Ta2NbRh intermetallic in P4/mmm / r2SCAN+SOC / density of states within about 0.2 eV of the Fermi energy 0.684 states/eV per atom / mean Fermi speed 4.005 10⁵ m/s
Sr2Pd2Ag intermetallic in Immm, +0.75% [010]/[100] shear strain / DFT-PBEsol / density of states within about 0.2 eV of the Fermi energy 0.336 states/eV per atom / strain energy 0.157 meV atom⁻¹ / σ_shear 0.279 GPa
C49 hafnium digermanide / r2SCAN+SOC / density of states within about 0.2 eV of the Fermi energy 0.263 states/eV per atom
Ru3CoNi2 intermetallic in Pmmm / AM05 / density of states within about 0.2 eV of the Fermi energy 1.354 states/eV per atom / degree of spin polarisation around E_F -9.21 % / largest single-site spin moment (m_max) 0.942 Bohr magnetons
LaYS2 in R3m / DFT-r2SCAN / density of states within about 0.2 eV of the Fermi energy 0.248 states/eV per atom / mean Fermi speed 3.769 10⁵ m/s / direction-averaged Drude plasma frequency 2.261 eV / unscreened plasma energy in the basal plane 2.473 eV / c-axis Drude plasma frequency 1.763 eV / direction-averaged ρλ 44.28 10⁻¹⁶ Ω m²
Cu3Pt in Pm-3m / DFT-PBEsol / density of states within about 0.2 eV of the Fermi energy 0.494 states/eV per atom / mean Fermi speed 4.933 10⁵ m/s / arithmetic mean of the Voigt and Reuss shear moduli 62.16 GPa / Young's modulus (Voigt–Reuss–Hill average) 169.2 GPa / elastic constant C11 247.4 GPa / elastic constant C12 180.1 GPa
VMn2 intermetallic in C2/m, keeping the VMo2 lattice / MS-B86bl (remark: doubtful) / density of states within about 0.2 eV of the Fermi energy 0.747 states/eV per atom / degree of spin polarisation around E_F -35.28 % / largest single-site spin moment (m_max) 3.437 Bohr magnetons
ordered Zr0.5Hf0.5Ru in P4/mmm, keeping the ZrTaRu2 lattice / r2SCAN+SOC / density of states within about 0.2 eV of the Fermi energy 0.280 states/eV per atom / mean Fermi speed 5.162 10⁵ m/s